Simulation summary

At the ωB97X-D3(BJ) level, an intermediate in the gas-phase ligand-exchange reaction IrCl(CO)3 + SiH2Cl2 → IrH(CO)3 + SiHCl3 (singlet, whose only reacting bonds are the old Ir-Cl and the new Ir-H) shows a Si–Cl separation for the bond created by the reaction of 3.06 Å and a Mayer bond order of the new Si–Cl bond made by the reaction of 0.12.